Calculated properties

## ε-Ti2N (space group P42/mnm)
r²SCAN results
transport spin polarisation Pt (negative for minority spin): 0.00 %
smallest unscreened plasma frequency for any polarisation direction: 3.14 eV
maximum plasma frequency over all directions: 5.19 eV
ρ × λ: 13.0 10⁻¹⁶ Ω m²
ρλ along the best axis: 7.4 10⁻¹⁶ Ω m²
ρλ figure of merit along the least favorable axis: 20.7 10⁻¹⁶ Ω m²

## η2-CuAl (space group No. 12)
r²SCAN results
transport spin polarisation Pt (negative for minority spin): 0.00 %
smallest unscreened plasma frequency for any polarisation direction: 5.78 eV
maximum plasma frequency over all directions: 7.15 eV
ρ × λ: 12.4 10⁻¹⁶ Ω m²
ρλ along the best axis: 11.0 10⁻¹⁶ Ω m²
ρλ figure of merit along the least favorable axis: 16.2 10⁻¹⁶ Ω m²

## SrPtIn₂ (space group No. 63)
r²SCAN results
transport spin polarisation Pt (negative for minority spin): 0.00 %
smallest unscreened plasma frequency for any polarisation direction: 3.39 eV
maximum plasma frequency over all directions: 4.86 eV
ρ × λ: 19.1 10⁻¹⁶ Ω m²
ρλ along the best axis: 15.1 10⁻¹⁶ Ω m²
ρλ figure of merit along the least favorable axis: 26.6 10⁻¹⁶ Ω m²

## Lu4Ni2C5 (space group Pmm2)
r²SCAN results
transport spin polarisation Pt (negative for minority spin): 0.00 %
smallest unscreened plasma frequency for any polarisation direction: 1.00 eV
maximum plasma frequency over all directions: 4.35 eV
ρ × λ: 28.5 10⁻¹⁶ Ω m²
ρλ along the best axis: 12.2 10⁻¹⁶ Ω m²
ρλ figure of merit along the least favorable axis: 184.5 10⁻¹⁶ Ω m²

## PtTe2 (space group P-3m1)
r²SCAN+rVV10 results
transport spin polarisation Pt (negative for minority spin): 0.00 %
vF (rms): 6.25 10⁵ m/s
smallest unscreened plasma frequency for any polarisation direction: 3.94 eV
ρ × λ: 20.0 10⁻¹⁶ Ω m²
ρλ along the best axis: 19.8 10⁻¹⁶ Ω m²
ρλ figure of merit along the least favorable axis: 20.2 10⁻¹⁶ Ω m²

## Mg3Rh4Sb (space group R-3m)
r²SCAN results
transport spin polarisation Pt (negative for minority spin): 0.00 %
smallest unscreened plasma frequency for any polarisation direction: 3.99 eV
maximum plasma frequency over all directions: 4.02 eV
ρ × λ: 22.1 10⁻¹⁶ Ω m²
ρλ along the best axis: 22.0 10⁻¹⁶ Ω m²
ρλ figure of merit along the least favorable axis: 22.2 10⁻¹⁶ Ω m²

## HfZrSb (space group No. 129)
r²SCAN results
transport spin polarisation Pt (negative for minority spin): 0.00 %
smallest unscreened plasma frequency for any polarisation direction: 2.29 eV
maximum plasma frequency over all directions: 4.48 eV
ρ × λ: 18.0 10⁻¹⁶ Ω m²
ρλ along the best axis: 14.2 10⁻¹⁶ Ω m²
ρλ figure of merit along the least favorable axis: 37.5 10⁻¹⁶ Ω m²

## Chevrel-phase Mo₃Se₄
r²SCAN results
transport spin polarisation Pt (negative for minority spin): 0.00 %
smallest unscreened plasma frequency for any polarisation direction: 0.71 eV
maximum plasma frequency over all directions: 1.10 eV
ρ × λ: 82.6 10⁻¹⁶ Ω m²
ρλ along the best axis: 69.9 10⁻¹⁶ Ω m²
ρλ figure of merit along the least favorable axis: 129.6 10⁻¹⁶ Ω m²

## MgIn5S8 (space group R-3m)
r²SCAN results
transport spin polarisation Pt (negative for minority spin): 0.00 %
smallest unscreened plasma frequency for any polarisation direction: 2.75 eV
maximum plasma frequency over all directions: 3.14 eV
ρ × λ: 37.7 10⁻¹⁶ Ω m²
ρλ along the best axis: 32.7 10⁻¹⁶ Ω m²
ρλ figure of merit along the least favorable axis: 40.8 10⁻¹⁶ Ω m²

## HfBeSi (space group No. 194)
r²SCAN+rVV10 results
transport spin polarisation Pt (negative for minority spin): 0.00 %
vF (rms): 6.14 10⁵ m/s
smallest unscreened plasma frequency for any polarisation direction: 2.82 eV
ρ × λ: 40.5 10⁻¹⁶ Ω m²
ρλ along the best axis: 39.5 10⁻¹⁶ Ω m²
ρλ figure of merit along the least favorable axis: 41.0 10⁻¹⁶ Ω m²

## Hf₂NiN (space group No. 63)
r²SCAN results
transport spin polarisation Pt (negative for minority spin): 0.00 %
smallest unscreened plasma frequency for any polarisation direction: 3.37 eV
maximum plasma frequency over all directions: 4.36 eV
ρ × λ: 14.0 10⁻¹⁶ Ω m²
ρλ along the best axis: 12.2 10⁻¹⁶ Ω m²
ρλ figure of merit along the least favorable axis: 16.9 10⁻¹⁶ Ω m²

## InZr₄Se₈ (space group No. 166)
r²SCAN+rVV10 results
transport spin polarisation Pt (negative for minority spin): 0.00 %
vF (rms): 3.53 10⁵ m/s
smallest unscreened plasma frequency for any polarisation direction: 0.75 eV
ρ × λ: 46.7 10⁻¹⁶ Ω m²
ρλ along the best axis: 33.2 10⁻¹⁶ Ω m²
ρλ figure of merit along the least favorable axis: 242.0 10⁻¹⁶ Ω m²

## Pd₄Au (space group No. 87)
r²SCAN results
transport spin polarisation Pt (negative for minority spin): 19 %
smallest unscreened plasma frequency for any polarisation direction: 5.07 eV
maximum plasma frequency over all directions: 5.17 eV
ρ × λ: 9.6 10⁻¹⁶ Ω m²
ρλ along the best axis: 9.1 10⁻¹⁶ Ω m²
ρλ figure of merit along the least favorable axis: 9.8 10⁻¹⁶ Ω m²

## Y2Ge3 (space group Immm)
r²SCAN results
transport spin polarisation Pt (negative for minority spin): 0.00 %
smallest unscreened plasma frequency for any polarisation direction: 3.13 eV
maximum plasma frequency over all directions: 4.87 eV
ρ × λ: 22.7 10⁻¹⁶ Ω m²
ρλ along the best axis: 15.2 10⁻¹⁶ Ω m²
ρλ figure of merit along the least favorable axis: 30.8 10⁻¹⁶ Ω m²

## ZrNbBe₂ (space group No. 38)
r²SCAN results
transport spin polarisation Pt (negative for minority spin): 0.00 %
smallest unscreened plasma frequency for any polarisation direction: 3.31 eV
maximum plasma frequency over all directions: 3.66 eV
ρ × λ: 13.0 10⁻¹⁶ Ω m²
ρλ along the best axis: 11.6 10⁻¹⁶ Ω m²
ρλ figure of merit along the least favorable axis: 14.5 10⁻¹⁶ Ω m²

## ScHf₂Sn (space group No. 63)
r²SCAN results
transport spin polarisation Pt (negative for minority spin): 0.00 %
smallest unscreened plasma frequency for any polarisation direction: 2.83 eV
maximum plasma frequency over all directions: 2.97 eV
ρ × λ: 21.0 10⁻¹⁶ Ω m²
ρλ along the best axis: 19.3 10⁻¹⁶ Ω m²
ρλ figure of merit along the least favorable axis: 23.5 10⁻¹⁶ Ω m²